First-principles data

| Formula | Space group | Method | Remark | Enthalpy of formation [eV/atom] | measured |
|---|---|---|---|---|---|
| La2Cu2Mg | No. 127 | MACE-MPA-0 (machine-learned potential) | - | -0.20 | - |
| ordered Cd0.8Zn0.2Se0.8Te0.2 | No. 160 | MACE-MPA-0+D3(BJ) (machine-learned potential) | - | -0.52 | - |
| NbBr4 | C2/m | PET-OMat-S (machine-learned potential) | doubtful: it includes the strain energy of another functional's geometry | -1.03 | - |
| Ge2Ga2Se5 | No. 164 | LDA | doubtful: it includes the strain energy of another functional's geometry | -0.34 | - |
| PdPt | No. 44 | MACE-MPA-0 (machine-learned potential) | - | -0.03 | - |
| Ca2TiRuO6 | No. 87 | PBEsol | - | -2.56 | - |
| palladium monotelluride (PdTe) | No. 166 | LDA | doubtful: it includes the strain energy of another functional's geometry | -0.25 | PdTe (P63/mmc): formation enthalpy -9 kcal/mol, or -0.195 eV/atom (298 K) |
| ordered Ca3P0.5As1.5 | No. 166 | LDA | doubtful: it includes the strain energy of another functional's geometry | -0.95 | - |